DFT results

crystalline ZnTe (F-43m) containing 6.25 Br_Te impurities per hundred Te sites (1.1×10²¹ cm⁻³), regular array of uncharged dopant atoms, r2SCAN+rVV10-optimized cell of the undoped host, spin-orbit effects omitted by r²SCAN (remark: not checked against measurements) → shift of the valence band edge on doping (aligned at the host's cores) -0.132 eV, spectral weight kept by the valence band edge 93 %, share of the valence band edge on Br 1.2 %, shift of the conduction band edge on doping (aligned at the host's cores) -0.294 eV, spectral weight kept by the conduction band edge 89 %, share of the conduction band edge on Br 3.4 %
Se-substituted 4H-SiC (P63mc, 6.25% of C atoms replaced, dopant density 3.0×10²¹ cm⁻³), dopants: neutral and periodic, site: hexagonal, neighbors: 4 Si, lattice: undoped r2SCAN, site symmetry: 3m, SOC: off by LAK on r²SCAN geometries (remark: not checked against measurements; the structure may be peculiar to so small a cell; another form is close in energy, and other methods may prefer it) → shift of the valence band edge on doping (aligned at the host's cores) 0.211 eV, spectral weight kept by the valence band edge 67 %, share of the valence band edge on Se 29 %
O-substituted 4H-SiC (P63mc, 6.25% of C atoms replaced, dopant density 3.0×10²¹ cm⁻³), periodic array of neutral dopants, hexagonal site beside 4 Si, at the undoped r2SCAN lattice, site symmetry m, no SOC by TASK on r²SCAN geometries (remark: not checked against measurements; the structure may be peculiar to so small a cell; another form is close in energy, and other methods may prefer it) → shift of the valence band edge on doping (aligned at the host's cores) -0.192 eV, spectral weight kept by the valence band edge 82 %, share of the valence band edge on O 0.9 %
c-SrTiO3:Si (Pm-3m) with Si_Ti on 6.25% of Ti sites, 1.0×10²¹ cm⁻³, neutral dopants in a periodic supercell, undoped r2SCAN lattice parameters, without SOC by LAK on r²SCAN geometries (remark: not checked against measurements) → shift of the valence band edge on doping (aligned at the host's cores) 0.063 eV, spectral weight kept by the valence band edge 98 %, share of the valence band edge on Si 0.0 %, shift of the conduction band edge on doping (aligned at the host's cores) 0.025 eV, spectral weight kept by the conduction band edge 90 %, share of the conduction band edge on Si 0.1 %
InGaZnO4:Lu (R3m) at a doping concentration of 7.7×10²⁰ cm⁻³ (6.25% of Ga replaced), crystalline, separate Ga and Zn layers, periodic dopants (q = 0), undoped r2SCAN cell, w/o SOC by TASK on r²SCAN geometries (remark: not checked against measurements) → shift of the valence band edge on doping (aligned at the host's cores) 0.008 eV, spectral weight kept by the valence band edge 99 %, share of the valence band edge on Lu 0.2 %, shift of the conduction band edge on doping (aligned at the host's cores) 0.069 eV, spectral weight kept by the conduction band edge 98 %, share of the conduction band edge on Lu 0.7 %
P6₃mc phase of AlN with 1.39% of its nitrogen atoms replaced by sulfur (6.7×10²⁰ cm⁻³), neutral dopants in periodic images, cell of undoped host at r2SCAN, Cs, no SOC by LAK on r²SCAN geometries (remark: not checked against measurements) → shift of the valence band edge on doping (aligned at the host's cores) -0.017 eV, spectral weight kept by the valence band edge 98 %, share of the valence band edge on S 1.3 %, spin splitting of the valence band edge (minority minus majority) 0.007 eV, shift of the conduction band edge on doping (aligned at the host's cores) 0.027 eV, spectral weight kept by the conduction band edge 87 %
crystalline ZnTe (F-43m) containing 6.25 Cu_Zn impurities per hundred Zn sites (1.1×10²¹ cm⁻³), regular array of uncharged dopant atoms, r2SCAN+rVV10-optimized cell of the undoped host, spin-orbit effects omitted by LAK on r²SCAN geometries (remark: not checked against measurements) → shift of the valence band edge on doping (aligned at the host's cores) 0.227 eV, spectral weight kept by the valence band edge 87 %, share of the valence band edge on Cu 15 %, shift of the conduction band edge on doping (aligned at the host's cores) 0.074 eV, spectral weight kept by the conduction band edge 98 %, share of the conduction band edge on Cu 1.3 %
InP (F-43m) at a substitutional Hg doping level of 6.1×10²⁰ cm⁻³ (In-site dopant fraction x = 3.12%), regular array of uncharged dopant atoms, r2SCAN+rVV10-optimized cell of the undoped host, spin-orbit effects omitted by LAK on r²SCAN geometries (remark: not checked against measurements) → shift of the valence band edge on doping (aligned at the host's cores) 0.130 eV, spectral weight kept by the valence band edge 91 %, share of the valence band edge on Hg 4.7 %, shift of the conduction band edge on doping (aligned at the host's cores) 0.031 eV, spectral weight kept by the conduction band edge 100 %, share of the conduction band edge on Hg 1.2 %